According to MACE-MPA-0 (machine-learned potential), Sc<sub>2</sub>NiAl<sub>3</sub> [R-3m] has a Hill-averaged shear modulus G<sub>H</sub> of 64.49 GPa, a Young's modulus E in the Hill approximation of 161.2 GPa, an elastic tensor component C<sub>11</sub> of 189.1 GPa, an elastic tensor component C<sub>12</sub> of 63.65 GPa, an elastic tensor component C<sub>13</sub> of 64.63 GPa and an elastic tensor component C<sub>33</sub> of 204.2 GPa.
According to optB88-vdW, YNiCuZn [R3m] (+2% [11-20] uniaxial strain) has a calculated bandgap of 0.00 eV.
According to DFT (r2SCAN), Ti<sub>2</sub>MnRh<sub>2</sub>AuGa<sub>2</sub> [P-4m2] (in the unit cell of Ti<sub>2</sub>MnRh<sub>2</sub>CuGa<sub>2</sub>) has a K<sub>0</sub> of 250 GPa.
At the MACE-MPA-0 (machine-learned potential) level, BaFe<sub>2</sub>As<sub>4</sub>O<sub>14</sub> [C2/c] (remark: not the ground state) shows a Hill-averaged shear modulus G<sub>H</sub> of 28.65 GPa, a Young's modulus E in the Hill approximation of 68.86 GPa, a ν<sub>H</sub> of 0.202, a longitudinal sound speed in the polycrystalline material of 4.296 km/s, a shear sound speed (polycrystalline) of 2.626 km/s and a θ<sub>D</sub> from elastic constants of 352.4 K.
According to PBEsol+DMFT, CdNi2Br6 [P-31m] has a largest lasting magnetic moment of any d shell in the paramagnetic regime of 1.878 μ_B and a largest instantaneous d-shell magnetic moment of 1.911 μ_B.
At the CAM-B3LYP level, GaB2As3 [Imm2] shows a calculated bandgap of 3.96 eV.
At the PBEsol+DMFT level, Fe<sub>3</sub>Pb<sub>4</sub> [C2/m] (in the unit cell of Fe<sub>3</sub>Sn<sub>4</sub>) shows a largest lasting magnetic moment of any d shell in the paramagnetic regime of 1.698 μ_B, a largest instantaneous d-shell magnetic moment of 2.269 μ_B and a ratio of the quasiparticle effective mass to the band mass of 3.721.
According to GFN1-xTB (tight binding), Pb<sub>5</sub>MgSeTe<sub>5</sub> [P3m1] has an elastic tensor component C<sub>44</sub> of 46.83 GPa, a ν<sub>H</sub> of 0.346, a longitudinal sound speed in the polycrystalline material of 3.564 km/s, a shear sound speed (polycrystalline) of 1.727 km/s and a θ<sub>D</sub> from elastic constants of 189.6 K.
According to DFT (PBEsol), Y<sub>4</sub>BiTe<sub>3</sub> [Fmmm] has a volume of 28.7 A^3/atom.
At the r2SCAN+D3(BJ) level, LuHI<sub>2</sub> [P6<sub>3</sub>/mmc] (-0.8% [11-20] uniaxial strain) shows a strain energy of 0.533 meV atom⁻¹ and a stress along the uniaxial loading direction (positive for tension) of -0.699 GPa.
According to B3LYP, Cs<sub>2</sub>AgCoCl<sub>6</sub> [P-3m1] has a calculated bandgap of 2.76 eV.
At the EAM (force field) level, CoPd<sub>2</sub>Cu<sub>4</sub> [R3m] shows a lowest q = 0 optical phonon frequency ν<sub>opt</sub> (minus sign if imaginary) of 37.78 cm⁻¹.
According to MS1, Y3Fe2B2N3 [I4/mmm] (spins ferromagnetic) (remark: doubtful: it includes the strain energy of another functional's geometry) has a heat of formation of -1.19 eV/atom.
At the SOGGA level, Ga4Al3As7 [R3] (at 2 GPa) shows a volume of 22.0 A^3/atom.
At the hybrid DFT (HSE06) level, Sn<sub>4</sub>CSi<sub>3</sub> [Amm2] (ε<sub>biax</sub> = -1% in the (001) plane) shows an electronic density of states near the Fermi level (within about 0.2 eV) of 0.037 states/eV per atom.
At the DFT (PBEsol) level, TiCrSb [Pnma] shows a heat of formation of -0.16 eV/atom.
According to DFT (r2SCAN), Ge<sub>2</sub>Te<sub>2</sub>Se [Cmc2<sub>1</sub>] has an electronic density of states near the Fermi level (within about 0.2 eV) of 0.511 states/eV per atom.
According to DFT (r2SCAN), HfTa2VO8 [C222] (at 9 GPa) has a longest O bond length in the first coordination shell of 2.138 Å and a volume strain ε<sub>V</sub> of -5.296 %.
At the PET-OMat-S (machine-learned potential) level, Rh<sub>7</sub>Cd [Fm-3m] shows a heat of formation of 0.06 eV/atom.
At the DFT (r2SCAN) level, Al<sub>3</sub>B<sub>2</sub>Sb<sub>3</sub>As<sub>2</sub> [R3m] shows a density ρ of 4.526 g cm⁻³, an average distance from each atom to its closest neighbor of 2.370 Å, a unit cell dimension a of 3.977 Å, a cell length c of 49.64 Å and a mean bond length between the Sb site and its 4 nearest neighbours of 2.510 Å.
At the DFT-LDA level, NaAg<sub>2</sub>TlSe<sub>2</sub> [P-3m1] shows a volume of 22.2 A^3/atom.
At the SevenNet-0+D3(BJ) (machine-learned potential) level, sodium lanthanum titanate (NaLaTi<sub>2</sub>O<sub>6</sub>) [R3] shows a volume of 11.6 A^3/atom.
According to DFT-LDA, Ti3Co7 [C2/m] (at 10 GPa) has an electronic density of states near the Fermi level (within about 0.2 eV) of 1.073 states/eV per atom.
At the DFT (r2SCAN) level, SrAu<sub>4</sub>Sb<sub>2</sub> [R-3m] shows an electronic density of states near the Fermi level (within about 0.2 eV) of 0.208 states/eV per atom.
According to DFT (PBEsol), InNi4Ga3 [R-3m] has a heat of formation of -0.33 eV/atom.
According to DFT (r2SCAN), Cd<sub>6</sub>S<sub>2</sub>Se<sub>3</sub>Te [Cm] (ε<sub>biax</sub> = -0.8% in the (001) plane) has a volume of 28.5 A^3/atom.
At the PET-MAD-S 1.6 (machine-learned potential) level, PbMgSSe [R-3m] (remark: without LO-TO splitting) shows a maximum zone-center phonon frequency (no LO-TO splitting) of 319 cm⁻¹.
According to MACE-MPA-0 (machine-learned potential), Mg<sub>3</sub>Mn<sub>3</sub>Se<sub>2</sub>Te<sub>4</sub> [P3m1] has a K<sub>0</sub> of 37 GPa.
According to MACE-MPA-0 (machine-learned potential), Ba<sub>2</sub>PtAl [R3m] has a volume of 40.1 A^3/atom.
According to HISS, MgPd<sub>5</sub>Cd<sub>2</sub> [I4/mmm] has a calculated bandgap of 0.00 eV.
At the WC level, CsGeTaS<sub>5</sub> [P-1] (under 1 GPa pressure) shows a calculated direct band gap of 0.918 eV.
According to DFT (r2SCAN), ordered Cd<sub>0.2</sub>Hg<sub>0.2</sub>Zn<sub>0.6</sub>S [R3m] has a heat of formation of -0.75 eV/atom.